* Ca6HfSe8 (space group Fm-3m): HSE06 computed VBM–CBM gap 2.8 eV
* TiTaCo2Ni4 (space group Pmm2): BEEF-vdW net magnetization 0.2 μ_B/atom
* Cs2AgNbSe4 (space group C2/c), substitutional Sb on the Se site, site fraction 1/16: HSE06 computed largest gap near EF 1.085 eV, computed HOMO-LUMO energy gap ΔEHL 1.085 eV, total magnetic moment per cell 1 μB, maximum site-projected spin moment 0.350 μB
* TaW2MoS8 (space group Cm), neutral S monovacancy (site 4 of 8), supercell of 24 atoms: vdW-DF N(E) within ~0.4 eV of EF 0.198 states/eV per atom